First-principles data

According to HSE06 ΔSCF on r²SCAN+rVV10 geometries, an F atom (bonded to C, and to Hf of the surface) of intact adsorbed hexafluorobutadiene on monoclinic HfO$_{2}$($\bar{1}$11) fluorinated to 18.3 F atoms/nm² (at a coverage of 0.76/nm²) (remark: its lab check passed, but had no case like this; the surface is metastable, as it has a lower form) has a F 1s binding energy (referenced to the vacuum level of the adsorbate-free surface, calibrated to one measured line) of 693.55 eV. At the PBEsol ΔSCF on r²SCAN+rVV10 geometries level, an F atom (bonded to Xe, and to Zr of the surface) of intact adsorbed XeF2 on bare ($\bar{1}$11) surface of monoclinic ZrO$_{2}$ (at a coverage of 0.75/nm²) (remark: its lab check passed, but had no case like this; at best metastable, as a reacted form is lower; less sure, as electrons probably drifted into a level that the hole pulls down) shows a F 1s binding energy (referenced to the vacuum level of the adsorbate-free surface, calibrated to one measured line) of 690.42 eV. According to HSE06 ΔSCF on r²SCAN+rVV10 geometries, an F atom (bonded to Cl; accepting an H bond from O) of intact adsorbed ClF3 on hydroxyl-terminated wurtzite ZnO(0001) with bridging OH at a surface density of 5.6 nm⁻² (at a coverage of 0.92/nm²) (remark: its lab check passed, but had no case like this; the slab has an unscreened polarization field; partly dissociated, with a bond stretched by over 18%; the slab's own field lowers the top's lines by roughly 0.2 eV against the substrate's; at best metastable, as a reacted form is lower; a bond of the surface opens; less sure, as electrons probably drifted into a level that the hole pulls down) has a F 1s binding energy (referenced to the vacuum level of the adsorbate-free surface, calibrated to one measured line) of 686.45 eV. According to RPBE ΔSCF on r²SCAN+rVV10 geometries, an F atom (bonded to Ta of the surface; one of 4 alike) of reacted SF4 (split into S (on Ta) and 4 × F (on Ta)) on bare cubic TaN(100), distorted (coverage 0.65 per nm²) (remark: its lab check passed, but had no case like this; the thin slab distorts; the surface is metastable, as it has a lower form; the slab is probably too thin, so it may be 0.4 eV off; other products may be lower) has an E$_{B}$(F 1s) (E$_{F}$ = 0, calibrated to one experimental line) of 684.14 eV. According to PBEsol ΔSCF on r²SCAN+rVV10 geometries, an F atom (in C4F6; bonded to C; F-C 1.39 Å; one of 3 alike) of reacted hexafluorobutadiene (inserted into a surface Ge-Si bond) on Si0.5Ge0.5(100), with OH on each dimer's Si and H on its Ge, on alternate sides of the row (coverage 0.82 per nm²) (remark: its lab check passed, but had no case like this; one random arrangement of the alloy; other products may be lower) has a F 1s binding energy (referenced to the vacuum level of the adsorbate-free surface, calibrated to one measured line) of 691.20 eV. At the PBEsol ΔSCF on r²SCAN+rVV10 geometries level, an F atom (in F3W; bonded to W) of the adsorbed product of the step WF4* → WF3* + F* (earlier: WF6 dissociates at its bond to F, then the fragment gives F to the face) on bare W(110) (coverage 0.88 per nm²) (remark: its lab check passed, but had no case like this; the product may have lower forms) shows an E$_{B}$(F 1s) (E$_{F}$ = 0, calibrated to one experimental line) of 683.53 eV. At the r²SCAN ΔSCF on r²SCAN+rVV10 geometries level, an F atom (bonded to 3 Co of the surface; one of 2 alike) of the adsorbed product of the step WF5* → WF4* + F* (earlier: WF6 dissociates at its bond to F) on bare Co(0001) (coverage 1.19 per nm²) (remark: its lab check passed, but had no case like this; the product may have lower forms) shows an E$_{B}$(F 1s) (E$_{F}$ = 0, calibrated to one experimental line) of 683.75 eV. At the r²SCAN ΔSCF on r²SCAN+rVV10 geometries level, an F atom (bonded to Xe, and to Ti of the surface) of intact adsorbed XeF2 on hydroxylated anatase TiO$_{2}$(001) slab with 4.7 terminally bound OH per nm² of surface (at a coverage of 0.78/nm²) (remark: its lab check passed, but had no case like this; the real surface's full reconstruction is left out; at best metastable, as a reacted form is lower; less sure, as electrons probably drifted into a level that the hole pulls down) shows a F 1s binding energy (referenced to the vacuum level of the adsorbate-free surface, calibrated to one measured line) of 690.67 eV. According to PBEsol ΔSCF on HSE06 geometries, an added F atom (bonded to 2 Hf at 2.13 to 2.17 Å with an angle of 101°; 1.2 Å into the amorphous HfO2 from the interface) at an O vacancy with added F (charge +1; 1.2 Å into the amorphous HfO2 from the interface) in a stack of amorphous HfO$_{2}$ film on amorphous SiO$_{2}$ (remark: atoms' shifts narrowly missed their lab check; one small model of the interface; includes a wider rearrangement of the stack) has a XPS binding energy of F 1s from the valence-band edge of amorphous HfO$_{2}$, with single-line calibration to experiment of 684.02 eV. According to PBEsol ΔSCF on r²SCAN+rVV10 geometries, an F atom (in F5W; bonded to W, and to In of the surface; one of 2 alike) of the adsorbed product of the step O-H* + WF6 → O-WF5* + HF on hydroxylated (111) surface of bixbyite-type In$_{2}$O$_{3}$ with a bridging OH coverage of 3.4 nm⁻² (at a coverage of 0.56/nm²) (remark: its lab check passed, but had no case like this; the product may have lower forms) has a F 1s binding energy (referenced to the vacuum level of the adsorbate-free surface, calibrated to one measured line) of 690.29 eV. At the PBEsol ΔSCF on HSE06 geometries level, an added F atom (bonded to 2 Ga at 1.84 to 2.03 Å with an angle of 136°; 1.7 Å into the amorphous InGa3Zn2O8 from the interface) at an O vacancy with added 2 F (charge 0; 1.4 Å into the amorphous InGa3Zn2O8 from the interface) in a stack of amorphous HfO$_{2}$ film on amorphous InGa$_{3}$Zn$_{2}$O$_{8}$ (remark: atoms' shifts narrowly missed their lab check; one small model of the interface; includes a wider rearrangement of the stack) shows a XPS binding energy of F 1s from the valence-band edge of amorphous InGa$_{3}$Zn$_{2}$O$_{8}$, with single-line calibration to experiment of 683.74 eV. According to HSE06 ΔSCF on r²SCAN+rVV10 geometries, an F atom (bonded to C, and to Al of the surface) of intact adsorbed hexafluorobutadiene on amorphous Al$_{2}$O$_{3}$ surface at a coverage of 7.2 F atoms per nm² (at a coverage of 0.90/nm²) (remark: its lab check passed, but had no case like this; one small patch, and a learned potential made the glass; the surface is metastable, as it has a lower form) has a F 1s binding energy (referenced to the vacuum level of the adsorbate-free surface, calibrated to one measured line) of 694.79 eV.